Task: estimate the r2SCAN+D3(BJ)-ATM result for KRbSnZn (No. 11) (+3.6% biaxial strain in the (001) plane).
Answer: V/N 37.4 A^3/atom

Task: estimate the GGA-PBEsol result for CdMg$_{3}$S$_{2}$Te$_{2}$ (No. 6) (remark: doubtful).
Answer: mean high-frequency relative permittivity 5.601 and static refractive index n(0) averaged over directions 2.367

Q: What does GGA-PBEsol give for Au4Zn (I4/mmm)?
A: The bulk resistivity at room temperature is 5.6 μΩ·cm.

Task: estimate the HSE result for BaO$_{3}$Ta (No. 221).
Answer: electronic DOS in a window of about ±0.4 eV centered on the Fermi energy 0.196 states/eV per atom

Q: What does HSE06+D3(BJ) give for BrI$_{2}$ (No. 5)?
A: The calculated E$_{gap}$ is 1.99 eV.

Q: What does PBEsol+DMFT give for CaF$_{6}$Pd (No. 225) (+3% biaxial strain in the (111) plane)?
A: The maximum PM-phase persistent d-shell moment is 0.065 μB and the maximum short-time (τ = 0) d-shell moment is 0.991 μB.

Q: What does r²SCAN give for LiMg$_{2}$Se$_{4}$Tl (No. 8)?
A: The minimum optical phonon frequency ω$_{min}$ at the Γ point (imaginary modes negative) is 41.99 cm⁻¹.

Q: What does mBEEF give for Cs$_{2}$I$_{4}$InNa (No. 10)?
A: The V/N is 49.6 A^3/atom.

Task: estimate the r²SCAN result for Rb2CdGeSe4 (I-42m) (on the lattice of K2CdGeSe4) (remark: without LO-TO splitting).
Answer: top zone-centre optical mode 276 cm⁻¹

Task: estimate the PET-OMat-S (machine-learned potential) result for NaLiTe (F-43m).
Answer: excess enthalpy over a mechanical mixture of Fm$\bar{3}$m Li$_{2}$Te and Fm$\bar{3}$m Na$_{2}$Te 49.03 meV atom⁻¹

Q: What does LAK give for AgNiP (F-43m)?
A: The calculated E$_{gap}$ is 0.00 eV.

Task: estimate the PBEsol+SOC result for AlSc$_{2}$Ti (No. 225).
Answer: magnetization M 0.68 μB per atom

Task: estimate the MACE-MPA-0 (machine-learned potential) result for GePt$_{4}$ (No. 65).
Answer: V/N 16.5 A^3/atom

Task: estimate the HSE result for Bi$_{2}$OSr$_{4}$ (No. 139).
Answer: formation energy -1.60 eV/atom

Task: estimate the GGA-PBEsol result for MgPb2S2Se (I4/mmm).
Answer: V/N 24.1 A^3/atom

Q: What does GGA-PBEsol give for F$_{6}$K$_{2}$PbZn (No. 225) (remark: doubtful: the cell is unstable against strain in DFT)?
A: The elastic modulus C$_{11}$ is 110.9 GPa, the elastic modulus C$_{12}$ is 33.18 GPa and the elastic modulus C$_{44}$ is -42.42 GPa.

Task: estimate the optB86b-vdW result for 2H-S$_{2}$W (+1% uniaxial strain along [1-100]).
Answer: calculated E$_{gap}$ 0.98 eV
As measured, unstrained S2W (P63/mmc) has a band gap of 1.4 eV (indirect, bulk).

Q: What does GGA-PBEsol give for MoO$_{3}$Sr (No. 12)?
A: The formation energy is -2.50 eV/atom.
Experimentally, MoO3Sr (Pm-3m) has a formation enthalpy of -306 kcal/mol (298 K).

Task: estimate the HSE result for Al$_{3}$Ni$_{2}$Ru (No. 123).
Answer: electronic DOS in a window of about ±0.2 eV centered on the Fermi energy 0.234 states/eV per atom, G$_{Hill}$ 110.1 GPa, VRH Young's modulus 275.8 GPa, elastic modulus C$_{11}$ 306.8 GPa, elastic modulus C$_{12}$ 142.7 GPa and elastic modulus C$_{13}$ 102.6 GPa

Task: estimate the rVV10 result for S$_{2}$Sb$_{2}$SnTe$_{2}$ (No. 160) (remark: without LO-TO splitting).
Answer: top zone-centre optical mode 220 cm⁻¹

Task: estimate the r²SCAN result for BeGe$_{2}$N$_{4}$Zn (No. 82).
Answer: effective mass of electrons 0.26 m₀

Task: estimate the r2SCAN+D3(BJ)-ATM result for I$_{2}$Li$_{4}$O (No. 139) (on the lattice of Li4OBr2) (remark: without LO-TO splitting).
Answer: top zone-centre optical mode 631 cm⁻¹

Task: estimate the MACE-MPA-0 (machine-learned potential) result for La$_{2}$MgO$_{6}$Ti (No. 12).
Answer: formation energy -3.42 eV/atom

Q: What does r²SCAN give for alpha-SnS (Pnma) (at 3 GPa)?
A: The G$_{Hill}$ is 26.31 GPa, the VRH Young's modulus is 66.23 GPa, the Poisson's ratio (Voigt–Reuss–Hill average) is 0.259, the isotropic aggregate V$_{P}$ is 3.885 km s⁻¹ and the v$_{t}$ (polycrystal) is 2.216 km s⁻¹.
As measured, SnS (Pnma) at ambient pressure has a shear modulus of 14.5 GPa (ultrasonic pulse echo), a Young's modulus of 39.6 GPa (ultrasonic pulse echo), a Poisson's ratio of 0.37 (ultrasonic pulse echo), a longitudinal speed of sound of 3715 m/s, or 3.715 km/s (ultrasonic pulse echo) and a transverse speed of sound of 1701 m/s, or 1.701 km/s (ultrasonic pulse echo).